Calculated properties

Compound, Case, Method, Remark, "Core-level W 4f7/2 binding energy (from the Fermi level, calibrated to one measured line) [eV]", Core-level W 4f7/2 binding-energy shift (relative to the substrate's own line) [eV]
clean (110) surface of tungsten, "surface W atom (bonded to H and 10 W, and to C and Pt of the adsorbate; 0.1 Å above the adsorbate-free surface's top heavy atom) beside reacted Pt(MeCp)Me3 (split into C8H13Pt (on W) and CH3 (on W)), coverage 0.88 per nm²", PBEsol ΔSCF on r2SCAN+rVV10 geometries, "its lab check passed, but had no case like this; other products may be lower", 31.35, -0.04